Simulation summary

With ωB97M-V/SMD//B3LYP-D4 with no outer waters, we obtain for the ligand exchange [Sn(H$_2$O)$_5$]²⁺ + C$_6$H$_4$N$_3$⁻ ⇄ [Sn(C$_6$H$_5$N$_3$)(OH)(H$_2$O)$_2$]⁺ + 2 H$_2$O in aqueous medium (ligand, in any protonation state: benzotriazole) (remark: this method missed its lab check; the method's mean absolute error on like measurements is 8.1 log units) a log10 of the stability constant at 25 °C of 10.4 and a standard free energy of reaction (ΔG°_r, 25 °C) of -59.2 kJ mol⁻¹.
Calculations on the Ag/o-ZrO$_2$/Ag stack in short circuit ((001)-oriented Pca2_1 film, (111)-oriented metal) (8 cation planes thick, fcc Ag strained to fit the film, abrupt single-domain model, polarization counted from cubic fluorite, at the interface that the polarization points toward) with r2SCAN+rVV10 (remark: not checked against measurements; the electrode is strained by up to 5.3%) yield an interplanar distance from the film's interfacial cation layer to the nearest electrode plane of 2.71 angstrom, a vertical buckling in the electrode's terminating layer at the interface of 0.27 angstrom, an area-normalized Bader charge of the adjacent half-electrode of -1.67 e/nm², a mean Bader charge on the outermost oxygen atoms of the film of -1.28 e and a max. height of film O above the film's terminating cation layer of 0.39 angstrom.
Calculations on Si diffusing interstitially in Ti$_2$CN (I4$_1$/amd, #141) (chemically ordered alloy) with r2SCAN yield a Bader charge on Si in the most stable configuration of 2.81 e, a m_Si, lowest-energy state of 0.0 Bohr magnetons, a ground-state relaxation volume of 18.7 Å^3, a nearest silicon-nitrogen separation in the lowest-energy state of 1.75 angstrom, a nearest silicon-carbon separation in the lowest-energy state of 1.81 angstrom and a nearest silicon-titanium separation in the lowest-energy state of 2.26 angstrom.
Calculations on B-for-Sn substitution in a freestanding 1T-phase SnS$_2$ monolayer with r2SCAN+rVV10 (remark: the same atoms are lower as another defect; such values missed their lab check) yield a trap level E$_t$ − E$_v$ (+2/+1) of -0.15 eV, a trap depth E$_c$ − E$_t$ (+2/+1) of 2.10 eV and a (+2/+1) charge transition level relative to the vacuum level of -7.26 eV.